Crystal	Space group	Case	Functional	Remark	Result
Ti	No. 194	P_{i} center, 1 bar P2 atmosphere, in the absence of compound formation	RPBE on rescaled r2SCAN geometries	not checked against measurements; beyond the dilute limit, so only a formal value	log10 of the equilibrium concentration of dissolved P in atoms per host atom at 100 °C 16.5; log10 of the equilibrium concentration of dissolved P in atoms per host atom at 400 °C 7.0; log10 of the equilibrium concentration of dissolved P in atoms per host atom at 800 °C 2.6
Ru(0001) (clean)	-	gain peak (mostly the symmetric C-H stretch of CH3 bonded to Ga) in the infrared difference spectrum (after less before, reacting groups only, field normal to the surface, 20 cm-1 line width) of the step GaMe3 → GaMe2* + Me*, in-plane cell area of 1.0 nm²	r2SCAN+rVV10	such values missed their lab check in r2SCAN+rVV10; the product may have lower forms	harmonic vibrational frequency 2996 cm⁻¹
amorphous phase of InGaZnO4	-	reaction In-O + H2 → In-H + H-O of one molecule with one In-O bond, one typical site: 2.19 Å bond, attacked In with 6 O neighbors, leaving O with 4 In neighbors, angles to the bond 108°, 112° and 139°	r2SCAN on r2SCAN+rVV10 geometries	the same calculation in r2SCAN+rVV10 missed its lab check on reaction energies; a learned potential made the glass; other bonds change too; the search is unsure in glasses with a metal; reducing the cations instead may be far more favourable	ΔE_rxn (vs. free molecule + empty glass, negative = favourable) 1.43 eV
surface reaction SiH4* → SiH3* + H* on silicon-terminated tetragonal MoSi2(112) precovered with 2.4 (CH3)3CN/nm²	-	in-plane cell area 1.65 nm²	harmonic transition-state theory on RPBE//rev-vdW-DF2	-	log10 of the reverse reaction rate per site in s⁻¹ at unit coverages and 300 °C -2.4; base-10 logarithm of the reaction probability per incident gas molecule at 300 °C, if not blocked by the layer -17.0
gaseous SbCl2	-	name: antimony dichloride	binary-encounter-Bethe (BEB) theory on G0W0 levels//ωB97X-D3(BJ)	this method missed its lab check	peak total electron-impact ionisation cross-section 11.7 Å²
bare Rh(111)	-	reaction Cl* + AlMe2* → AlMe2Cl (ligand's removal by a reducing agent's fragment; following AlMe2Cl → AlMe2* + Cl*; the grafted Al is bonded to three Rh of the surface), 0.99 nm² cell	r2SCAN+rVV10	not checked against measurements; r2SCAN+rVV10's magnetism here may be an artefact	energy barrier 0.24 eV; reverse activation energy from the adsorbed products 0.12 eV; overall energy barrier including desorption (largest rise from any state to a later one) 2.58 eV
OsAl	Pm-3m	free-standing 1.05 nm thick (100) film, 7 atomic layers, both faces Al-terminated, 300 K, current along [011]	PBEsol + non-self-consistent spin-orbit coupling on rescaled r2SCAN geometries	not checked against measurements	ballistic-limit G/W (chemical potential shift Δμ = -0.2 eV) 11.4 G₀/nm; ballistic-limit G/W (chemical potential shift Δμ = -0.1 eV) 11.6 G₀/nm; ballistic-limit G/W (chemical potential shift Δμ = +0.1 eV) 9.90 G₀/nm; ballistic-limit G/W (chemical potential shift Δμ = +0.2 eV) 7.70 G₀/nm
SiO2 (amorphous, surface OH: 4.1 nm⁻²)	-	band of the O-H stretch of weakly hydrogen-bonded OH bonded to Si (mixed with the O-H stretch of hydrogen-bonded OH bonded to Si; one mode per cell) at the reacting site before the step O-H* + O-Si(nPr)Cl2* → (O)2Si(nPr)Cl* + HCl (earlier: Si(nPr)Cl3 binds at O-H and loses Cl as HCl), in-plane cell area of 1.5 nm²	r2SCAN+rVV10	not checked against measurements; one small patch, and a learned potential made the glass	integrated IR absorption intensity per cell, polarised along the surface normal 53 km/mol
hydrogen-terminated silicon (100)-(2×1) with one hydrogen atom at each end of every dimer	-	band of the bend of CH bonded to two C and Hf (mixed with the C-C stretch of CH bonded to two C and Hf; the 4th highest in wavenumber of 6 such; 2 modes per cell) at the reacting site after the step Si-H* + Hf(MeCp)2Me(OMe) → Si-Hf(MeCp)2(OMe)* + CH4, in-plane cell area of 1.2 nm²	r2SCAN+rVV10	the product may have lower forms	contribution of the assigned motion to the band 45 %
gas-phase conversion of SiF4 to SiF3OOH via protonolysis by H2O2 with release of HF	-	-	transition-state theory with Eckart tunneling on PBE0-D3(BJ)//ωB97X-D3(BJ)	the same calculation in ωB97M-V missed its lab check on rates	log10 k at 100 °C (high-pressure limit, k in cm³ molecule⁻¹ s⁻¹) -29.1; log10 k at 200 °C (high-pressure limit, k in cm³ molecule⁻¹ s⁻¹) -25.8; log10 k at 300 °C (high-pressure limit, k in cm³ molecule⁻¹ s⁻¹) -23.6; log10 k at 400 °C (high-pressure limit, k in cm³ molecule⁻¹ s⁻¹) -22.0
GaAs	No. 216	Be interstitial at the Ga-core 90° Shockley partial dislocation, Burgers vector 1/6⟨112⟩, line along ⟨110⟩, glide plane (111), core structure: glide set, with the double-period reconstruction, one defect per 16.0 Å of line	HSE06 on r2SCAN geometries	not checked against measurements; includes the potential of a charged line, which depends on the cell	Fermi level above the bulk VBM at which the defect at the core changes between charge states +2 and 0 0.89 eV
amorphous SiO2 on amorphous InGaZnO4	-	Zn atom (bonded to 1 N at 1.91 Å and 3 O at 1.92 to 2.08 Å; bonded to the added N; 0.5 Å into the amorphous InGaZnO4 from the interface) at an O vacancy with added N (charge +1; 0.3 Å into the amorphous InGaZnO4 from the interface) in a stack	r2SCAN ΔSCF on HSE06 geometries	atoms' shifts narrowly missed their lab check; one small model of the interface; includes a wider rearrangement of the stack	Zn 2p core-level shift relative to the same atom in the defect-free structure 0.38 eV
gallium zinc oxide (amorphous, 1 Ga per 5 Zn)	-	O atom (bonded to 4 Zn; 3.09 Å from the defect) at interstitial H (charge +1; as a hydroxyl; nearest metals Zn at 2.4 Å, Zn at 2.5 Å, Zn at 2.5 Å, Zn at 2.6 Å and Zn at 2.6 Å)	r²SCAN	such values missed their lab check; a learned potential made the glass	¹⁷O C_Q 1.01 MHz; EFG asymmetry parameter η 0.55
hydroxylated bixbyite In2O3(111), with 3.4 bridging OH per nm²	-	O atom (in C5H7O2; bonded to C, and to In of the surface; one of 2 alike) of reacted acetylacetone (enol) (split into C5H7O2 (on In) and H (on O)), coverage 0.56 per nm²	r2SCAN on r2SCAN+rVV10 geometries	other products may be lower	O Bader charge (ground state) -1.25 e; Bader charge of O with the core hole (hole charge included) -0.75 e; extra electrons in the adsorbate's Bader volumes with the core hole relative to the ground state (overestimate of charge transfer) 0.20; initial-state O 1s CLS range over like atoms (max − min) 0.07 eV
gallium zinc oxide (amorphous, 2 Ga per 1 Zn)	-	O atom (bonded to 2 Ga and 1 Zn; 2.77 Å from the defect) at interstitial H (charge +1; as a hydroxyl; nearest metals Zn at 2.3 Å, Ga at 2.4 Å, Ga at 2.9 Å, Zn at 3.0 Å and Ga at 3.1 Å)	r²SCAN	such values missed their lab check; a learned potential made the glass; includes a lasting rearrangement of the glass	¹⁷O C_Q 5.02 MHz; EFG asymmetry parameter η 0.69
4H-SiC	P63mc	La on Si's site, 4H polytype, quasi-cubic (k) Si site, neutral, 1 unpaired electron	PBEsol	from a small supercell, whose images affect the defect strongly; the force constants are rough; sensitive to a small gap between the defect's levels	La–C stretching force constant for the nearest C atom 9.3 eV/Å²; bond-stretching force constant between lanthanum and each of its 2nd to 4th closest carbon atoms 9.4 eV/Å²